Q: What does HSE06 on r2SCAN+rVV10 geometries give for perovskite-type SrHfO$_{3}$ incorporating 2 H in the interstices and 1 vacancy on the Sr sublattice per 8 formula units (configuration: lowest-energy found, stress: none, space group: Pm) (remark: not checked against measurements)?
A: The computed E$_{g}$ is 5.55 eV.

Task: estimate the r2SCAN+rVV10 result for a single Mo adatom on Ge-substituted Ru(0001) (Ge in 1/4 of the top layer) (remark: not checked against measurements; the slab's magnetism may be an artefact; the added element's arrangement is assumed).
Answer: activation energy for adatom hopping along the easiest direction 0.581 eV and exchange diffusion barrier with a surface atom 1.039 eV